Calculations on interstitial H near the interface of SiO2 on the polar faces of GaN (4.8 Å into the GaN from interface 2, the N face, (000-1), of GaN against SiO2, bonded to 1 N at charge +1, bonded to 3 Ga at charge -1) with HISS (remark: one site in one model; a metastable level in HSE06; the same calculation in HSE06 missed its lab check) yield a transition level above valence band of GaN (0/-1) of 2.38 eV. With HISS, we obtain for a Ga dangling bond with N_3 back-bonding and an added O, near the Si3N4/GaN interface on the polar faces (0.6 Å from the Si3N4/Ga-face GaN(0001) interface (interface 1), on the GaN side) (remark: one site in one model; a metastable level in HSE06; the glass itself may hold the carrier; a lower structure may be missing; the passivant also bonds to other atoms; the defect moves or rebonds away from this site; the same calculation in HSE06 missed its lab check) a transition level above valence band of GaN (0/-1) of 0.78 eV.